We ran r2SCAN+rVV10//rev-vdW-DF2 on BN(C(CH3)(NCH3))(CH3)_ad → Me-amd_ad + B_ad at the ruthenium (10-15) surface (Me-amd: N,N'-dimethylacetamidinate) (remark: the same calculation in rev-vdW-DF2 missed its lab check) and found that its ETS − EIS, with the adsorbed reactant as initial state is 0.85 eV.
We ran RPBE//rev-vdW-DF2 on H2* → 2 H* on (CH3)3CN-precovered Mo(110) (1.7 (CH3)3CN/nm²) (A = 1.75 nm²) and found that its ETS − EIS, with the adsorbed reactant as initial state is 0.09 eV, its transition-state energy relative to the separately adsorbed products is 1.18 eV and its ETS − E(gas-phase reactant) is -0.08 eV.